DFT results

PBE0-D3(BJ)/SMD//B3LYP-D4 with no outer waters predicts that the aqueous conversion of [Ni(C2H2O2S)(H2O)4] (octahedral, triplet, ligand bound by 1 carboxyl O and 1 thiol S) to [Ni(C2H2O2S)(H2O)3] (trigonal bipyramidal, triplet, ligand bound by 1 carboxyl O and 1 thiol S) (balanced by liquid water; ligand, in any protonation state: thioglycolate) (remark: not checked against measurements) has a standard free energy change ΔG° at 25 °C of 0.0 kJ mol⁻¹.
r²SCAN+rVV10 gives a freestanding ZrO₂ thin film with (111) surfaces and 4 cation layers derived from the cubic P4̄3m structure (clean surface, symmetry-constrained) (remark: this method missed its lab check; keeps its phase only while its symmetry is held) an interlayer relaxation between cation layers 1 and 2 relative to the bulk (numbered from the surface with the higher vacuum level) of -1.7 %, an interlayer relaxation between cation layers 2 and 3 relative to the bulk (numbered from the surface with the higher vacuum level) of 0.1 % and an interlayer relaxation between cation layers 3 and 4 relative to the bulk (numbered from the surface with the higher vacuum level) of -1.8 %.